Simulation summary

(0001) surface of β-Si3N4 with NH2 and NH coverages of 6.0 and 6.0 nm⁻², Si atom (in H8NSi3; bonded to 3 H and N; one of 2 alike) of the adsorbed product of the step N-H* + SiH3(NSi2H6) → N-SiH2(NSi2H6)* + H2, coverage 0.67 × 10¹⁴ cm⁻² by PBEsol ΔSCF on r2SCAN+rVV10 geometries (remark: its lab check passed, but had no case like this; the product may have lower forms) → BE(Si 2p3/2) relative to E_vac of the surface prior to adsorption (single-line experimental calibration) 105.59 eV, Si 2p3/2 CLS relative to the substrate component 1.04 eV